Computed values

At the r²SCAN+rVV10 level, orthorhombic PSiSn (Cmcm) shows an interband ε2 (0.5 eV) of 5.6, an interband ε2 (0.75 eV) of 4.4, an interband ε2 (1 eV) of 7.4, an interband ε2 (1.25 eV) of 11, an interband ε2 (1.5 eV) of 16 and an interband ε2 (2 eV) of 17.
At the r2SCAN level, monoclinic Cu4La3Ni2 (C2/m) shows an interband ε2 (3 eV) of 12 and an interband ε2 (5 eV) of 4.2.
At the r2SCAN level, monoclinic Cu2Si (Cm) shows an interband ε2 (0.5 eV) of 80, an interband ε2 (0.75 eV) of 73, an interband ε2 (1 eV) of 51, an interband ε2 (1.25 eV) of 41, an interband ε2 (1.5 eV) of 30 and an interband ε2 (2 eV) of 26.
According to r2SCAN, cubic Li15Pd4 (I-43d) has an interband ε2 (0.5 eV) of 98, an interband ε2 (0.75 eV) of 53, an interband ε2 (1 eV) of 31, an interband ε2 (1.25 eV) of 21, an interband ε2 (1.5 eV) of 12 and an interband ε2 (2 eV) of 5.6.
According to r2SCAN, orthorhombic LaZn3 (Pmmn) has an interband ε2 (3 eV) of 9.3 and an interband ε2 (5 eV) of 6.9.
At the r2SCAN level, tetragonal Ag4Ba2Ge3Mg (P-4m2) shows an interband ε2 (0.5 eV) of 61, an interband ε2 (0.75 eV) of 40, an interband ε2 (1 eV) of 25, an interband ε2 (1.25 eV) of 18, an interband ε2 (1.5 eV) of 19 and an interband ε2 (2 eV) of 12.
At the r2SCAN level, HoAl3 (R-3m) shows an interband ε2 (3 eV) of 19 and an interband ε2 (5 eV) of 7.2.
According to r2SCAN, cubic Mn4RuTa (F-43m) has an interband ε2 (3 eV) of 23 and an interband ε2 (5 eV) of 11.
At the r2SCAN level, tetragonal GaInSn (I4mm) shows an interband ε2 (3 eV) of 5.5 and an interband ε2 (5 eV) of 1.2.
According to r2SCAN, monoclinic Ge2Ni8Sb (C2/m) has an interband ε2 (0.5 eV) of 57, an interband ε2 (0.75 eV) of 48, an interband ε2 (1 eV) of 35, an interband ε2 (1.25 eV) of 25, an interband ε2 (1.5 eV) of 21 and an interband ε2 (2 eV) of 15.
At the r²SCAN+rVV10 level, orthorhombic Ba2PdSr (Immm) shows an interband ε2 (3 eV) of 3.5 and an interband ε2 (5 eV) of 2.2.
According to r2SCAN, monoclinic In2PtSr2 (C2/m) has an interband ε2 (0.5 eV) of 63, an interband ε2 (0.75 eV) of 38, an interband ε2 (1 eV) of 29, an interband ε2 (1.25 eV) of 18, an interband ε2 (1.5 eV) of 12 and an interband ε2 (2 eV) of 14.
At the r2SCAN level, Y2Au2Zn (P4/mbm) shows an interband ε2 (3 eV) of 10 and an interband ε2 (5 eV) of 6.0.
According to r2SCAN, tetragonal CuPt3Zn2 (P4/mmm) has an interband ε2 (0.5 eV) of 28, an interband ε2 (0.75 eV) of 21, an interband ε2 (1 eV) of 17, an interband ε2 (1.25 eV) of 14, an interband ε2 (1.5 eV) of 14 and an interband ε2 (2 eV) of 16.
At the r2SCAN level, hexagonal CSi3Tm5 (P6_3/mcm) shows an interband ε2 (3 eV) of 12 and an interband ε2 (5 eV) of 7.6.
According to r²SCAN+rVV10, orthorhombic Br2IRu (Amm2) has an interband ε2 (3 eV) of 4.9 and an interband ε2 (5 eV) of 3.7.
At the r2SCAN level, HfZr3As2P2 (P3m1) shows an interband ε2 (3 eV) of 11 and an interband ε2 (5 eV) of 9.3.
According to r2SCAN, Y4GaC2Bi (P-6m2) has an interband ε2 (3 eV) of 8.1 and an interband ε2 (5 eV) of 8.0.
According to r²SCAN+rVV10, cubic Br6IrK2 (Fm-3m) has an interband ε2 (0.5 eV) of 0.05, an interband ε2 (0.75 eV) of 0.05, an interband ε2 (1 eV) of 0.20, an interband ε2 (1.25 eV) of 0.22, an interband ε2 (1.5 eV) of 0.30 and an interband ε2 (2 eV) of 0.19.
At the r2SCAN level, tetragonal MgSnTb (I4/mmm) shows an interband ε2 (0.5 eV) of 30, an interband ε2 (0.75 eV) of 26, an interband ε2 (1 eV) of 23, an interband ε2 (1.25 eV) of 19, an interband ε2 (1.5 eV) of 17 and an interband ε2 (2 eV) of 16.
According to r2SCAN, orthorhombic BBaPt2 (Ima2) has an interband ε2 (3 eV) of 9.0 and an interband ε2 (5 eV) of 6.2.
At the r²SCAN+rVV10 level, Y5Sb4Te (Immm) shows an interband ε2 (0.5 eV) of 2.2, an interband ε2 (0.75 eV) of 0.83, an interband ε2 (1 eV) of 1.3, an interband ε2 (1.25 eV) of 5.4, an interband ε2 (1.5 eV) of 6.7 and an interband ε2 (2 eV) of 9.9.
At the r2SCAN level, tetragonal Co2IrRuTa2Zn2 (P-4m2) shows an interband ε2 (0.5 eV) of 21, an interband ε2 (0.75 eV) of 29, an interband ε2 (1 eV) of 25, an interband ε2 (1.25 eV) of 22, an interband ε2 (1.5 eV) of 20 and an interband ε2 (2 eV) of 20.
According to r2SCAN, triclinic Ag5In2Sn2 (P-1) has an interband ε2 (3 eV) of 8.0 and an interband ε2 (5 eV) of 3.0.
At the r2SCAN level, tetragonal Hf3NbZn2 (P4/mmm) shows an interband ε2 (0.5 eV) of 46, an interband ε2 (0.75 eV) of 28, an interband ε2 (1 eV) of 28, an interband ε2 (1.25 eV) of 20, an interband ε2 (1.5 eV) of 21 and an interband ε2 (2 eV) of 19.
According to r2SCAN, HfAu8 (I4/mmm) has an interband ε2 (0.5 eV) of 114, an interband ε2 (0.75 eV) of 62, an interband ε2 (1 eV) of 46, an interband ε2 (1.25 eV) of 29, an interband ε2 (1.5 eV) of 18 and an interband ε2 (2 eV) of 12.
According to r²SCAN+rVV10, hexagonal PtSbSr (P-6m2) has an interband ε2 (0.5 eV) of 0.36, an interband ε2 (0.75 eV) of 0.49, an interband ε2 (1 eV) of 5.4, an interband ε2 (1.25 eV) of 22, an interband ε2 (1.5 eV) of 13 and an interband ε2 (2 eV) of 5.9.
At the r2SCAN level, orthorhombic Ag7Al5La (Imm2) shows an interband ε2 (3 eV) of 11 and an interband ε2 (5 eV) of 5.2.
According to r2SCAN, orthorhombic Ag2Ca3In9 (Immm) has an interband ε2 (3 eV) of 14 and an interband ε2 (5 eV) of 4.1.
At the r2SCAN level, cubic AlRhRuZr (F-43m) shows an interband ε2 (0.5 eV) of 35, an interband ε2 (0.75 eV) of 37, an interband ε2 (1 eV) of 34, an interband ε2 (1.25 eV) of 31, an interband ε2 (1.5 eV) of 29 and an interband ε2 (2 eV) of 22.
At the r2SCAN level, trigonal Ge2LaMgNi2 (P-3m1) shows an interband ε2 (3 eV) of 10 and an interband ε2 (5 eV) of 9.5.
According to r2SCAN, orthorhombic BaGa4Rh (Pmma) has an interband ε2 (3 eV) of 14 and an interband ε2 (5 eV) of 7.7.